{"compound": "Hf3Na2Cl8", "space_group": "R-3m", "method": "r2SCAN+rVV10", "DOS within ~0.4 eV of EF [states/eV per atom]": 0.325}
{"compound": "GaBAsSb", "space_group": "R3m", "method": "DFT (LDA)", "average electron speed at the Fermi level [10⁵ m/s]": 9.618, "c11 [GPa]": 149.2, "c12 [GPa]": 61.79, "c13 [GPa]": 29.78, "c33 [GPa]": 104.3, "c44 [GPa]": -5.48}